Calculated properties

We ran PET-MAD, on structures that it relaxed and DFT didn't on the YCu6Si2 (112) surface [#123] (remark: on (112), O next to Y, H to Si) and found that its energy of H2O's fragments side by side by a learned potential, which relaxed the structures is -1.13 eV.
We ran PET-MAD, on structures that it relaxed and DFT didn't on the V3Mo3Ge2 (10-11) surface [#155] (remark: on (10−11), O next to V, H to Mo and V) and found that its energy of H2O's fragments side by side by a learned potential, which relaxed the structures is -2.18 eV.